First-principles data

We ran vdW-DF-cx on copper cobalt tin sulfide (#121) and found that its a is 5.352 Å and its length of lattice vector c is 10.557 Å. As measured, it has a = 5.402, c = 10.805 Å (stannite, 300 K).